Simulation summary

crystal, symmetry, case, functional, remark, result
HZO (HfZrO₄), Cmmm, silver interstitial (Agᵢ), G0W0@r2SCAN + r2SCAN relaxation energies, a lower state may be missing; less sure for a partly filled d or f shell; the carriers may be the host's own; the host's gap may be too narrow; not converged with the cell's size; not checked against measurements, (3+/2+) charge transition level above the VBM 1.01 eV; (2+/1+) charge transition level above the VBM 1.48 eV; (1+/1-) charge transition level above the VBM 4.76 eV
quartz (silica), P3₂21, "carbon–sodium defect pair (C_Si–Naᵢ), minimum-energy configuration at every charge state", DD-r2SCAN, the pair may not be bound; not checked against measurements, "(2+/1+) charge transition level above the VBM 1.92 eV; pressure coefficient of ε(+2/+1) − E_V -114 meV/GPa; shift per unit pressure of the (+2/+1) trap depth measured from the conduction band edge, E_C − E_T 243 meV/GPa"
α-quartz germanium dioxide, P3₁21, palladium atom occupying a germanium lattice site (Pd_Ge), r2SCAN with HSE06 band edges, not converged with the cell's size; less sure for a partly filled d or f shell; a charge may not be stable; an unsure finite-size correction; the carriers may be the host's own; the host's gap may be too narrow, (4+/3+) charge transition level above the VBM 0.03 eV; (4+/3+) charge transition level below the CBM 5.46 eV
rhombohedral bismuth telluride, -, magnesium atom occupying a bismuth lattice site (Mg_Bi), HSE06 + a hydrogenic model with r2SCAN's band mass, "spin-orbit coupling matters here, and is left out; this method missed its lab check", (0/1-) charge transition level above the VBM 0.00 eV; (0/1-) charge transition level below the CBM 0.86 eV
cadmium telluride (CdTe), -, silicon atom occupying a cadmium lattice site (Si_Cd), G0W0@r2SCAN + r2SCAN+rVV10 relaxation energies, "spin-orbit coupling matters here, and is left out; a charge may not be stable; not converged with the cell's size; not checked against measurements", (2+/1+) charge transition level above the VBM 1.09 eV; (1+/0) charge transition level above the VBM 1.25 eV
cubic GaAl₃P₄, P4̄3m, "lead atom occupying an aluminum lattice site (Pb_Al), chemically ordered alloy", HSE06 hybrid DFT, "spin-orbit coupling matters here, and is left out; a lower state may be missing; a charge may not be stable; this method missed its lab check", (0/1-) charge transition level above the VBM 2.26 eV; (0/1-) charge transition level below the CBM 0.04 eV
triclinic Ge₄SeS₃, P1̄, "potassium atom occupying a germanium lattice site (K_Ge), alloy with ordered site occupancy, 2i crystallographic site with 3 adjacent sulfur atoms, 2.44 Å away on average", r2SCAN+rVV10 with HSE06 band edges + a hydrogenic model with r2SCAN's band mass, this method missed its lab check, (0/1-) charge transition level above the VBM 0.04 eV; (0/1-) charge transition level below the CBM 1.57 eV
PbZrO3, Pbam, interstitial Pt, G0W0@r2SCAN + r2SCAN relaxation energies, "a lower state may be missing; spin-orbit coupling matters here, and is left out; less sure for a partly filled d or f shell; the host's gap is unsure; not converged with the cell's size; not checked against measurements", (2+/0) charge transition level above the VBM 1.99 eV; (0/2-) charge transition level above the VBM 3.35 eV; (2-/4-) charge transition level above the VBM 3.60 eV
cubic Ga₃AlP₄, P4̄3m, "copper interstitial (Cuᵢ), chemically ordered alloy", HSE06 hybrid DFT, a lower state may be missing; a less sure level; may be too deep; less sure for a partly filled d or f shell; this method missed its lab check, (1+/0) charge transition level above the VBM 2.14 eV; (1+/0) charge transition level below the CBM 0.15 eV
InGaZnO4, P2/m, "Ga on Zn's site next to a vacancy of In, with its cations ordered, on the In site with 6 O neighbours at a mean 2.19 Å, net spin 1 μB at charge -1 and 0 μB at charge -2", DD-r2SCAN, -, (1-/2-) charge transition level above the VBM 1.96 eV; (1-/2-) charge transition level below the CBM 2.12 eV
B-tantalum pentoxide, -, palladium atom occupying a tantalum lattice site (Pd_Ta), HSE06 hybrid DFT, less sure for a partly filled d or f shell; the host's gap is unsure, (0/1-) charge transition level above the VBM 1.26 eV; (0/1-) charge transition level below the CBM 3.49 eV; (1-/2-) charge transition level above the VBM 2.52 eV; (1-/2-) charge transition level below the CBM 2.23 eV; (2-/3-) charge transition level above the VBM 2.86 eV; (2-/3-) charge transition level below the CBM 1.89 eV
bixbyite In2O3, Ia-3, "Hg on In's site, on the In site with 6 O neighbours at a mean 2.19 Å, net spin 0 μB at charge +1 and 1 μB at charge 0", r2SCAN meta-GGA, this method missed its lab check, (1+/0) charge transition level above the VBM 0.37 eV; (1+/0) charge transition level below the CBM 1.30 eV
monoclinic hafnium oxide, -, "titanium–nitrogen defect pair (Ti_Hf–Nᵢ), spin-polarized, total moment 0 μB at charge state +1 and 1 μB at charge state 0, not the lowest-energy structure but a metastable one at charge state +1", DD-r2SCAN, one charge is never the lowest (negative U), (1+/0) charge transition level above the VBM 2.03 eV; (1+/0) charge transition level below the CBM 4.55 eV
monoclinic tungsten trioxide (WO₃), P2₁/c, nickel interstitial (Niᵢ), DD-RSH-CAM, a lower state may be missing; less sure for a partly filled d or f shell; a charge may not be stable; this method missed its lab check, (4+/3+) charge transition level above the VBM 0.87 eV; (4+/3+) charge transition level below the CBM 2.99 eV; (3+/2+) charge transition level above the VBM 1.04 eV; (3+/2+) charge transition level below the CBM 2.82 eV
YAG garnet, -, silver interstitial (Agᵢ), HSE06 hybrid DFT, a lower state may be missing; less sure for a partly filled d or f shell; the host's gap may be too narrow; this method missed its lab check, (3+/2+) charge transition level above the VBM 0.86 eV; (3+/2+) charge transition level below the CBM 5.43 eV; (2+/1+) charge transition level above the VBM 1.30 eV; (2+/1+) charge transition level below the CBM 4.99 eV
GaAl7N8, Cm, "interstitial Ar, an ordered alloy", HSE06 hybrid DFT, the carriers may be the host's own; a lower state may be missing; the guest may have taken a host atom's site; a charge may not be stable; the host's gap may be too narrow; this method missed its lab check, (4+/3+) charge transition level above the VBM 0.04 eV; (4+/3+) charge transition level below the CBM 5.19 eV